compound; symmetry; case; method; remark; result
Dy3LuO6; Ia-3; -; HSE06; 4f levels left out; calculated electronic band gap 5.3 eV
Ba2Os3Si5; Ibam; -; r2SCAN; -; "crystal density 8.77 g cm⁻³; energy relative to competing phases 284 meV per atom; energy of cohesion 5.42 eV per atom; electronic DOS g(E_F) 0.34 per eV per atom"
Na2TaWO6; R32; -; r2SCAN; -; 300 K resistivity of 8-nm-wide square nanowires calculated with the r²SCAN functional 42.2 μΩ cm
ordered Hg0.5Cd0.5Te; F-43m; -; r2SCAN+rVV10; -; magnetic moment per atom 0.0 μB per atom
Ni2Ga3Ge; Pnma; -; r2SCAN, from the optical spectrum; -; plasma frequency of the conduction electrons 6.91 eV
CuAuAl2Te4; I-42m; element: Cu; r2SCAN+rVV10, harmonic; -; single-axis r.m.s. atomic displacement √⟨u²⟩ of Cu at T = 298 K (r2SCAN with van der Waals correction) 0.137 Å
Zr7Ti2O9; P-62m; -; r2SCAN+U; -; compression modulus 193 GPa
ordered AuSbTe0.5Se0.5; P-1; (010) surface; r2SCAN+rVV10; -; surface formation energy 0.3 J m⁻²
NaBa4Be2Ti2B6O18Cl3; P42nm; -; PBEsol; -; ΔE_f -2.8 eV per atom
SnTa2O6; P2/c; -; MPB, on r2SCAN with the gap of HSE06; -; smallest centre-to-centre separation of a waveguide pair at λ = 532 nm 673 nm
Cu5S2Cl3; Cm; -; r2SCAN, for the best-conducting or the mean polarisation; -; energy of the first plasmon for the polarisation of highest conductivity or averaged over polarisations 1.78 eV
Be3InPS3; R3m; -; HSE06; -; "calculated direct gap E_g^dir 2.96 eV; calculated E_g (with SOC) 2.95 eV"
ZnCoS2; P-4m2; (101) surface; r2SCAN; may be polar; surface formation energy 1.0 J m⁻²
AcMg2Cd4; I4/mmm; -; Ziman's formula (on r2SCAN's electron-phonon coupling, with PBEsol's spin-orbit correction); -; temperature coefficient of the phonon-limited resistivity at 300 K (r2SCAN, with any spin-orbit correction) 0.344 % per K
Zn5Ga16O2N18; Cm; -; HSE06; -; calculated electronic band gap 2.1 eV
MgAg4; I4/m; -; r2SCAN; -; room-temperature resistivity 3 μΩ cm
Ag2MgGeSe4; I-42m; temperature: 900, bands: hse06, carriers: holes, doping: 19; phonons at Γ and the response to a field (r2SCAN); -; "ε_static as supplied to AMSET 9.9; effective polar phonon energy 26 meV"
SiC; P6222; gap: HSE06, wavelength: 589, thickness: 500; r2SCAN; -; calculated E_P at the smallest direct gap 4.58 eV
LuCo2Si2; P4/nmm; -; phonons alone in r2SCAN, at 300 K; -; mean free path of conduction electrons at 300 K with the r2SCAN meta-GGA 2.7 nm
Ag2Bi4O7; Cc; -; optB86b-vdW; -; ΔE_f -1.0 eV per atom
Zr2V3Al; P63/mmc; -; r2SCAN; -; ΔE_f -0.2 eV per atom
ZnMo2O4; Imma; -; r2SCAN+U; -; compression modulus 166 GPa
LiMgPtCd; F-43m; -; r2SCAN+rVV10; -; mean atomic volume 16 Å3/atom
Lu2MoO6; P2/c; -; r2SCAN; -; ΔE_f -3.2 eV per atom